amorphous InGaZnO4, O atom (neighbours Ga at 1.87 Å (which has 4 O), Ga at 2.02 Å (5 O), In at 2.27 Å (6 O), In at 2.45 Å (6 O)), defect-free, quenched sample 4, 1 eV broadening, energy scale calibrated to ZnO's measured peak
functional: r2SCAN with half a core hole
remark: such values missed their lab check; a learned potential made the glass
O K-edge XANES onset energy at σ = 0.25 Mb: 532.29 eV
O K-edge XAS centroid (528–548 eV): 538.87 eV
location of the 1st of 2 maxima in the O K-edge absorption cross-section: 534.8 eV
E_peak (O K-edge XAS, 2nd of 2 peaks): 538.9 eV